Relaxed structures from a DFT study of the etch step (*GeH)(*Si)2Si(OH) + HF(g) → (*GeH)(*Si)SiF(OH) + *SiH (HF breaking the Si-Si back bond) on Si0.5Ge0.5(100), with OH on each dimer's Si and H on its Ge, on alternate sides of the row

They can include metastable forms and reference structures, such as a clean host or a free molecule. Learned potentials proposed many of the starting structures, and made any amorphous part.

A slab (FGe28H25O4Si28), relaxed in r2SCAN+rVV10 with the first 32 atoms held:
86
Lattice="11.0667 0 0 0 11.0667 0 0 0 25" pbc="T T F"
H 3.598 0.842 6.015
H 9.121 0.841 6.005
H 4.704 1.916 6.021
H 10.257 1.954 6.036
H 0.807 3.582 6.037
H 6.372 3.599 6.016
H 1.93 4.685 6.029
H 7.483 4.721 6.046
H 9.133 6.326 6.044
H 3.584 6.371 6
H 4.724 7.489 6.036
H 10.237 7.505 6.044
H 0.831 9.102 6.049
H 6.342 9.119 6.042
H 1.928 10.234 6.016
H 7.467 10.225 6.018
Ge 2.767 0 6.959
Ge 8.3 0 6.959
Si 0 2.767 6.959
Ge 5.533 2.767 6.959
Ge 2.767 5.533 6.959
Si 8.3 5.533 6.959
Si 0 8.3 6.959
Si 5.533 8.3 6.959
Si 1.383 1.383 8.343
Ge 6.917 1.383 8.343
Si 4.15 4.15 8.343
Ge 9.683 4.15 8.343
Si 1.383 6.917 8.343
Si 6.917 6.917 8.343
Ge 4.15 9.683 8.343
Ge 9.683 9.683 8.343
Si 2.722 2.811 9.675
Si 0.047 5.518 9.702
Ge 5.535 5.531 9.72
Ge 2.756 8.274 9.743
Si 8.257 8.306 9.689
Si 5.546 11.051 9.712
Ge 0.004 0.038 9.761
Ge 8.334 2.738 9.786
Ge 4.118 1.391 10.984
Ge 9.663 6.904 10.99
Si 1.366 4.137 11.132
Si 6.935 4.161 11.06
Si 1.399 9.692 11.064
Si 9.72 1.393 11.222
Ge 4.164 6.914 11.221
Ge 6.901 9.671 11.164
Ge 5.533 2.78 12.371
Si 8.283 5.538 12.359
Ge 11.06 8.312 12.383
Si 2.778 11.053 12.356
Si 0.033 2.77 12.565
Ge 2.725 5.497 12.62
Si 5.539 8.305 12.635
Ge 8.335 11.063 12.626
Si 1.47 1.311 13.799
Ge 9.636 4.226 13.849
Si 6.988 6.842 13.837
Si 4.084 9.764 13.841
Ge 6.83 1.434 13.929
Si 9.761 9.608 13.909
Ge 4.214 4.081 13.953
Ge 1.284 6.969 13.963
Si 0.508 10.614 15.022
Si 5.008 0.437 15.113
Ge 3.268 2.17 15.147
Ge 7.767 3.331 15.147
Si 6.046 5.089 15.117
Ge 8.807 7.767 15.122
Ge 2.259 8.881 15.133
Si 10.521 6.011 15.174
O 0.129 0.203 16.545
H 2.841 2.505 16.583
H 8.155 2.989 16.597
O 5.573 5.527 16.644
H 8.368 8.146 16.552
H 2.639 8.58 16.591
O 5.392 10.942 16.629
H 0.018 1.763 16.702
F 11.029 2.724 16.686
O 10.811 5.578 16.735
H 10.963 4.636 16.891
H 6.145 6.137 17.117
H 10.772 10.692 17.187
H 5.715 0.527 17.257

A slab (FGe28H25O4Si28), relaxed in r2SCAN+rVV10 with the first 32 atoms held:
86
Lattice="11.0667 0 0 0 11.0667 0 0 0 25" pbc="T T F"
H 3.598 0.842 6.015
H 9.121 0.841 6.005
H 4.704 1.916 6.021
H 10.257 1.954 6.036
H 0.807 3.582 6.037
H 6.372 3.599 6.016
H 1.93 4.685 6.029
H 7.483 4.721 6.046
H 9.133 6.326 6.044
H 3.584 6.371 6
H 4.724 7.489 6.036
H 10.237 7.505 6.044
H 0.831 9.102 6.049
H 6.342 9.119 6.042
H 1.928 10.234 6.016
H 7.467 10.225 6.018
Ge 2.767 0 6.959
Ge 8.3 0 6.959
Si 0 2.767 6.959
Ge 5.533 2.767 6.959
Ge 2.767 5.533 6.959
Si 8.3 5.533 6.959
Si 0 8.3 6.959
Si 5.533 8.3 6.959
Si 1.383 1.383 8.343
Ge 6.917 1.383 8.343
Si 4.15 4.15 8.343
Ge 9.683 4.15 8.343
Si 1.383 6.917 8.343
Si 6.917 6.917 8.343
Ge 4.15 9.683 8.343
Ge 9.683 9.683 8.343
Si 2.724 2.809 9.675
Si 0.047 5.518 9.701
Ge 5.54 5.524 9.722
Ge 2.756 8.274 9.74
Si 8.257 8.307 9.689
Si 5.548 11.052 9.714
Ge 11.064 0.043 9.761
Ge 8.331 2.739 9.788
Ge 4.124 1.396 10.988
Ge 9.661 6.902 10.988
Si 1.365 4.134 11.129
Si 6.933 4.152 11.073
Si 1.396 9.695 11.053
Si 9.71 1.393 11.227
Ge 4.17 6.914 11.214
Ge 6.908 9.678 11.167
Si 2.773 11.056 12.342
Ge 5.544 2.763 12.398
Si 8.282 5.539 12.362
Ge 11.048 8.327 12.37
Ge 8.33 0.003 12.649
Si 0.027 2.771 12.563
Ge 2.734 5.492 12.607
Si 5.545 8.304 12.625
Si 1.461 1.305 13.788
Si 6.987 6.844 13.837
Si 4.094 9.774 13.814
Ge 9.63 4.225 13.856
Ge 1.289 6.974 13.923
Si 9.757 9.607 13.915
Ge 6.839 1.432 13.986
Ge 4.215 4.085 13.959
Si 0.511 10.602 15.019
Si 4.999 0.43 15.135
Ge 3.259 2.167 15.135
Si 6.047 5.094 15.125
Si 10.532 6.024 15.137
Ge 8.803 7.771 15.123
Ge 2.269 8.883 15.094
Ge 7.771 3.338 15.182
F 8.526 0.127 16.486
O 0.025 0.015 16.57
H 9.466 0.134 16.628
H 2.794 2.489 16.57
H 8.188 3.026 16.625
O 5.557 5.553 16.644
H 8.379 8.129 16.557
H 2.661 8.575 16.557
O 10.887 5.477 16.662
O 5.387 11.03 16.674
H 0.545 0.715 16.979
H 4.88 10.306 17.048
H 6.219 5.98 17.195
H 0.319 6.07 17.23

A slab (FGe28H25O4Si28), relaxed in r2SCAN+rVV10 with the first 32 atoms held:
86
Lattice="11.0667 0 0 0 11.0667 0 0 0 25" pbc="T T F"
H 3.598 0.842 6.015
H 9.121 0.841 6.005
H 4.704 1.916 6.021
H 10.257 1.954 6.036
H 0.807 3.582 6.037
H 6.372 3.599 6.016
H 1.93 4.685 6.029
H 7.483 4.721 6.046
H 9.133 6.326 6.044
H 3.584 6.371 6
H 4.724 7.489 6.036
H 10.237 7.505 6.044
H 0.831 9.102 6.049
H 6.342 9.119 6.042
H 1.928 10.234 6.016
H 7.467 10.225 6.018
Ge 2.767 0 6.959
Ge 8.3 0 6.959
Si 0 2.767 6.959
Ge 5.533 2.767 6.959
Ge 2.767 5.533 6.959
Si 8.3 5.533 6.959
Si 0 8.3 6.959
Si 5.533 8.3 6.959
Si 1.383 1.383 8.343
Ge 6.917 1.383 8.343
Si 4.15 4.15 8.343
Ge 9.683 4.15 8.343
Si 1.383 6.917 8.343
Si 6.917 6.917 8.343
Ge 4.15 9.683 8.343
Ge 9.683 9.683 8.343
Si 2.724 2.808 9.675
Si 0.047 5.517 9.703
Ge 5.536 5.53 9.718
Ge 2.755 8.276 9.743
Si 8.255 8.307 9.688
Si 5.546 11.052 9.715
Ge 0.003 0.039 9.76
Ge 8.336 2.736 9.786
Ge 4.114 1.386 10.991
Ge 9.664 6.908 10.989
Si 1.365 4.133 11.13
Si 6.932 4.156 11.056
Si 1.4 9.698 11.064
Si 9.72 1.389 11.225
Ge 4.168 6.916 11.217
Ge 6.904 9.674 11.167
Si 8.276 5.542 12.349
Ge 5.535 2.776 12.372
Ge 11.049 8.331 12.379
Si 2.767 11.058 12.368
Si 0.043 2.757 12.567
Ge 2.735 5.489 12.608
Si 5.537 8.309 12.634
Ge 8.343 11.057 12.636
Si 1.457 1.298 13.827
Ge 9.621 4.21 13.825
Si 6.986 6.842 13.832
Si 4.078 9.762 13.843
Ge 6.832 1.43 13.933
Ge 1.309 6.99 13.929
Si 9.78 9.622 13.934
Ge 4.216 4.077 13.954
Si 5.004 0.434 15.116
Ge 3.267 2.17 15.149
Si 6.041 5.095 15.114
Si 10.526 6.022 15.076
Ge 8.803 7.773 15.115
Ge 2.25 8.896 15.141
Si 0.495 10.631 15.116
Ge 7.76 3.334 15.152
H 2.861 2.509 16.59
H 8.173 3.001 16.597
O 10.88 5.391 16.613
O 5.57 5.545 16.64
H 8.391 8.094 16.564
H 2.658 8.529 16.579
O 5.381 10.929 16.627
O 0.125 0.012 16.658
F 0.037 2.868 16.716
H 11.028 3.827 16.736
H 0.079 0.963 16.826
H 6.108 6.21 17.078
H 5.819 0.472 17.227
H 0.355 5.934 17.195

A slab (FGe28H25O4Si28), relaxed in r2SCAN+rVV10 with the first 32 atoms held:
86
Lattice="11.0667 0 0 0 11.0667 0 0 0 25" pbc="T T F"
H 3.598 0.842 6.015
H 9.121 0.841 6.005
H 4.704 1.916 6.021
H 10.257 1.954 6.036
H 0.807 3.582 6.037
H 6.372 3.599 6.016
H 1.93 4.685 6.029
H 7.483 4.721 6.046
H 9.133 6.326 6.044
H 3.584 6.371 6
H 4.724 7.489 6.036
H 10.237 7.505 6.044
H 0.831 9.102 6.049
H 6.342 9.119 6.042
H 1.928 10.234 6.016
H 7.467 10.225 6.018
Ge 2.767 0 6.959
Ge 8.3 0 6.959
Si 0 2.767 6.959
Ge 5.533 2.767 6.959
Ge 2.767 5.533 6.959
Si 8.3 5.533 6.959
Si 0 8.3 6.959
Si 5.533 8.3 6.959
Si 1.383 1.383 8.343
Ge 6.917 1.383 8.343
Si 4.15 4.15 8.343
Ge 9.683 4.15 8.343
Si 1.383 6.917 8.343
Si 6.917 6.917 8.343
Ge 4.15 9.683 8.343
Ge 9.683 9.683 8.343
Si 2.73 2.8 9.665
Si 0.035 5.545 9.693
Ge 5.536 5.529 9.72
Ge 2.741 8.279 9.741
Si 8.262 8.306 9.699
Si 5.568 11.042 9.726
Ge 11.062 0.042 9.76
Ge 8.335 2.723 9.786
Ge 4.125 1.377 10.985
Si 6.936 4.145 11.05
Ge 9.671 6.928 11.023
Si 1.368 4.161 11.07
Si 1.377 9.695 11.065
Si 9.721 1.388 11.239
Ge 4.156 6.922 11.204
Ge 6.946 9.679 11.206
Si 8.267 5.532 12.346
Si 2.753 11.052 12.344
Ge 5.542 2.761 12.374
Ge 11.057 8.351 12.442
Si 0.038 2.832 12.492
Ge 2.735 5.462 12.576
Si 5.518 8.315 12.617
Ge 8.404 11.053 12.734
Si 1.474 1.406 13.698
Ge 9.621 4.212 13.838
Si 6.911 6.795 13.792
Si 4.055 9.768 13.828
Ge 4.2 4.054 13.943
Ge 1.307 6.923 13.91
Ge 6.815 1.412 13.961
Si 9.795 9.548 14.094
H 0.494 0.53 14.395
Si 4.957 0.435 15.131
Ge 3.218 2.174 15.142
Si 6.027 5.057 15.113
Si 10.494 6.038 15.096
Ge 8.68 7.689 15.085
Ge 7.754 3.322 15.153
Ge 2.415 8.68 15.193
Si 0.333 9.701 15.914
H 8.256 7.973 16.531
H 3.066 8.089 16.461
H 2.76 2.535 16.561
H 8.173 3.013 16.604
O 5.298 10.909 16.639
F 0.424 0.048 16.655
O 5.729 5.46 16.693
O 10.986 5.787 16.678
H 5.041 6.112 16.857
H 0.008 7.774 17.12
O 10.934 8.732 17.147
H 5.685 0.444 17.28
H 10.37 5.323 17.255

A slab (FGe28H25O4Si28), relaxed in r2SCAN+rVV10 with the first 32 atoms held:
86
Lattice="11.0667 0 0 0 11.0667 0 0 0 25" pbc="T T F"
H 3.598 0.842 6.015
H 9.121 0.841 6.005
H 4.704 1.916 6.021
H 10.257 1.954 6.036
H 0.807 3.582 6.037
H 6.372 3.599 6.016
H 1.93 4.685 6.029
H 7.483 4.721 6.046
H 9.133 6.326 6.044
H 3.584 6.371 6
H 4.724 7.489 6.036
H 10.237 7.505 6.044
H 0.831 9.102 6.049
H 6.342 9.119 6.042
H 1.928 10.234 6.016
H 7.467 10.225 6.018
Ge 2.767 0 6.959
Ge 8.3 0 6.959
Si 0 2.767 6.959
Ge 5.533 2.767 6.959
Ge 2.767 5.533 6.959
Si 8.3 5.533 6.959
Si 0 8.3 6.959
Si 5.533 8.3 6.959
Si 1.383 1.383 8.343
Ge 6.917 1.383 8.343
Si 4.15 4.15 8.343
Ge 9.683 4.15 8.343
Si 1.383 6.917 8.343
Si 6.917 6.917 8.343
Ge 4.15 9.683 8.343
Ge 9.683 9.683 8.343
Si 2.723 2.801 9.687
Si 0.057 5.491 9.709
Ge 5.538 5.531 9.72
Ge 2.751 8.293 9.742
Si 8.262 8.299 9.679
Si 5.517 11.063 9.707
Ge 0.001 0.047 9.762
Ge 8.35 2.738 9.784
Ge 4.093 1.38 11.028
Si 6.952 4.159 11.048
Ge 9.673 6.889 10.974
Si 1.404 9.722 11.071
Ge 6.872 9.668 11.109
Si 9.725 1.393 11.239
Si 1.36 4.092 11.168
Ge 4.162 6.931 11.203
Ge 11.054 8.329 12.34
Ge 5.555 2.784 12.359
Si 8.299 5.534 12.356
Si 2.747 11.053 12.441
Ge 8.264 0.003 12.552
Ge 2.721 5.516 12.585
Si 5.556 8.311 12.61
Si 0.044 2.71 12.664
Si 7.01 6.857 13.818
Si 9.64 9.57 13.764
Si 4.142 9.772 13.844
Ge 6.854 1.452 13.939
Ge 4.275 4.168 13.886
Ge 9.643 4.235 13.87
Ge 1.278 7 13.91
Si 1.517 1.291 14.001
H 10.556 10.484 14.489
Si 5.035 0.493 15.128
Ge 3.38 2.307 15.101
Si 6.071 5.127 15.101
Si 10.534 6.051 15.14
Ge 8.8 7.795 15.107
Ge 7.776 3.351 15.167
Ge 2.452 8.715 15.178
Si 1.322 10.756 15.823
H 3.002 2.723 16.539
H 3.042 8.138 16.48
H 8.358 8.204 16.521
H 8.173 3.001 16.609
O 5.55 5.57 16.612
O 5.428 0.057 16.674
O 10.896 5.521 16.667
F 11.018 10.693 16.66
O 2.425 0.098 17.004
H 6.151 6.102 17.139
H 0.317 6.123 17.236
H 4.646 10.882 17.187
H 2.286 0.941 17.452

A slab (FGe28H25O4Si28), relaxed in r2SCAN+rVV10 with the first 32 atoms held:
86
Lattice="11.0667 0 0 0 11.0667 0 0 0 25" pbc="T T F"
H 3.598 0.842 6.015
H 9.121 0.841 6.006
H 4.704 1.916 6.021
H 10.257 1.954 6.036
H 0.807 3.582 6.037
H 6.372 3.599 6.017
H 1.93 4.685 6.029
H 7.483 4.721 6.046
H 9.133 6.326 6.044
H 3.584 6.371 6
H 4.724 7.488 6.036
H 10.237 7.505 6.044
H 0.831 9.102 6.049
H 6.342 9.119 6.042
H 1.928 10.234 6.017
H 7.467 10.225 6.018
Ge 2.767 0 6.959
Ge 8.3 0 6.959
Si 0 2.767 6.959
Ge 5.533 2.767 6.959
Ge 2.767 5.533 6.959
Si 8.3 5.533 6.959
Si 0 8.3 6.959
Si 5.533 8.3 6.959
Si 1.383 1.383 8.343
Ge 6.917 1.383 8.343
Si 4.15 4.15 8.343
Ge 9.683 4.15 8.343
Si 1.383 6.917 8.343
Si 6.917 6.917 8.343
Ge 4.15 9.683 8.343
Ge 9.683 9.683 8.343
Si 2.729 2.8 9.666
Si 0.036 5.543 9.693
Ge 5.536 5.53 9.72
Ge 2.741 8.279 9.742
Si 8.262 8.306 9.7
Si 5.566 11.044 9.724
Ge 11.062 0.041 9.761
Ge 8.334 2.724 9.786
Ge 4.124 1.378 10.985
Ge 9.67 6.924 11.021
Si 6.935 4.145 11.051
Si 1.37 4.162 11.073
Si 1.377 9.693 11.068
Si 9.722 1.39 11.237
Ge 4.157 6.922 11.205
Ge 6.941 9.679 11.203
Si 8.273 5.526 12.348
Si 2.755 11.051 12.346
Ge 5.541 2.761 12.373
Ge 11.062 8.338 12.44
Si 0.035 2.834 12.495
Ge 2.733 5.469 12.581
Si 5.516 8.318 12.619
Ge 8.393 11.059 12.722
Si 1.478 1.41 13.695
Ge 9.621 4.21 13.846
Si 6.909 6.792 13.786
Si 4.053 9.768 13.837
Ge 4.197 4.053 13.941
Ge 1.296 6.912 13.925
Ge 6.815 1.418 13.96
Si 9.782 9.549 14.068
H 0.505 0.53 14.398
Si 4.958 0.441 15.129
Ge 3.218 2.175 15.143
Si 6.009 5.065 15.103
Si 10.501 6.001 15.137
Ge 8.702 7.668 15.064
Ge 7.749 3.325 15.155
Ge 2.416 8.669 15.194
Si 0.344 9.732 15.846
H 8.253 7.987 16.514
H 3.038 8.12 16.488
H 2.761 2.534 16.562
H 8.164 3.003 16.602
O 5.545 5.533 16.624
O 5.306 10.937 16.647
F 0.396 0.049 16.656
O 10.851 5.549 16.687
O 10.999 8.614 17.01
H 6.112 6.166 17.073
H 0.123 6.28 17.219
H 5.586 0.518 17.299
H 10.144 8.737 17.437
